R3m InGaZnO4 with 11.1% of the Zn atoms replaced by Ti (1.4×10²¹ cm⁻³), crystalline, separate Ga and Zn layers, periodic dopants (q = 0), undoped r2SCAN cell, w/o SOC / LAK on r²SCAN geometries (remark: not checked against measurements) / Ti share of the CB edge 0.6 % / conduction band edge spin splitting (minority minus majority) 0.008 eV